{"compound": "Ca10CuAg", "space_group": "I4/mmm", "system": "+2.4% biaxial strain in the (110) plane, other dimensions held", "method": "GGA-PBEsol", "lowest optical-branch frequency at the BZ center (negative for an imaginary mode) [cm^-1]": 43.49}
{"compound": "monoclinic Nb4CuAgAl6", "space_group": "C2/m", "method": "GGA-PBEsol", "lowest optical-branch frequency at the BZ center (negative for an imaginary mode) [cm^-1]": 92.73}
{"compound": "InGa2AlAs4", "space_group": "Pmm2", "method": "r²SCAN", "lowest optical-branch frequency at the BZ center (negative for an imaginary mode) [cm^-1]": 56.93}
{"compound": "hexagonal FeNiP", "space_group": "P-62m", "system": "applied [11-20]–[0001] shear of +1.8%", "method": "SevenNet-l3i5 (machine-learned potential)", "lowest optical-branch frequency at the BZ center (negative for an imaginary mode) [cm^-1]": 58.55}
{"compound": "Ga3PBi2", "space_group": "P3m1", "method": "GGA-PBEsol", "lowest optical-branch frequency at the BZ center (negative for an imaginary mode) [cm^-1]": 27.45}
{"compound": "tetragonal NaK2OCl", "space_group": "P4/mbm", "method": "GGA-PBEsol", "lowest optical-branch frequency at the BZ center (negative for an imaginary mode) [cm^-1]": -26.09, "mean electronic dielectric constant ε∞": 2.853, "static refractive index n(0) averaged over directions": 1.689}
{"compound": "monoclinic ZrSnSe2Te2", "space_group": "P2/m", "method": "r2SCAN+rVV10", "lowest optical-branch frequency at the BZ center (negative for an imaginary mode) [cm^-1]": 28.69}
{"compound": "B5NAs4", "space_group": "Imm2", "method": "r²SCAN", "lowest optical-branch frequency at the BZ center (negative for an imaginary mode) [cm^-1]": -331.5}
{"compound": "CsK2Br3", "space_group": "P-3m1", "method": "r²SCAN", "lowest optical-branch frequency at the BZ center (negative for an imaginary mode) [cm^-1]": 46.97}
{"compound": "cubic Sr3GaO", "space_group": "Pm-3m", "method": "GGA-PBEsol", "lowest optical-branch frequency at the BZ center (negative for an imaginary mode) [cm^-1]": 72.47}
{"compound": "rhombohedral CdZnS2", "space_group": "R3m", "system": "-0.8% uniaxial deformation along [0001]", "method": "GGA-PBEsol", "lowest optical-branch frequency at the BZ center (negative for an imaginary mode) [cm^-1]": 51.42}
{"compound": "orthorhombic chromium tetraboride", "space_group": "Immm", "system": "+1.6% isotropic strain within the (001) plane", "method": "PET-OMAD-S (machine-learned potential)", "lowest optical-branch frequency at the BZ center (negative for an imaginary mode) [cm^-1]": 408.5}